DFT results

1. hexagonal Cu$_2$MgSr (P6$_3$/mmc), neutral Cu self-interstitial ($\mathrm{Cu_{i}}$), 32 atoms per supercell: SG4 density of states within about 0.4 eV of the Fermi energy 0.472 states/eV per atom
2. monoclinic Al$_2$Zn$_9$Sc$_3$ (C2/m), neutral Al vacancy ($\mathrm{V_{Al}}$), 28 atoms per supercell: r²SCAN density of states within about 0.4 eV of the Fermi energy 0.462 states/eV per atom
3. monoclinic NbSi$_3$C$_4$ (Pm), Ge substitutional on C ($\mathrm{Ge_{C}}$) (site 1 of 8), 1 out of 16: LDA density of states within about 0.4 eV of the Fermi energy 0.221 states/eV per atom
4. A15 Mo3Ge (Pm-3n), Sb substituting for Ge, 1 in 8: HSE06 density of states within about 0.4 eV of the Fermi energy 0.406 states/eV per atom
5. tetragonal Ag$_4$Pd$_5$Pt (P4/mmm), neutral Pt vacancy ($\mathrm{V_{Pt}}$), 40 atoms per supercell: r²SCAN density of states within about 0.4 eV of the Fermi energy 0.671 states/eV per atom
6. Zr2Pt3PdSi4 (P-4m2): r2SCAN+SOC (remark: doubtful: the average over energy may be far from the value at the Fermi level itself, and can even change the other way) density of states within about 0.4 eV of the Fermi energy 0.361 states/eV per atom
7. cubic Ni$_5$CuSe$_8$ (F$\bar{4}$3m), Sn substitutional on Ni ($\mathrm{Sn_{Ni}}$) (4-fold site), doped with 20% tin: r2SCAN+rVV10 density of states within about 0.4 eV of the Fermi energy 0.592 states/eV per atom
8. SrPd3Si (P4/nmm): r2SCAN+SOC density of states within about 0.4 eV of the Fermi energy 0.378 states/eV per atom